Simulation summary

Crystal  Space group  System  Theory  Fermi surface complexity factor at 300 K for an electron concentration of 10²⁰ cm⁻³  n-type power factor anisotropy at 300 K (best-axis peak over worst-axis value at the same doping)  Complexity factor (p-type, 10²⁰ carriers/cm³, 300 K)
HfMoSSeTe$_{2}$  P$\bar{3}$m1  temperature: 300, doping: 20  r2SCAN  3.7  1000  0.4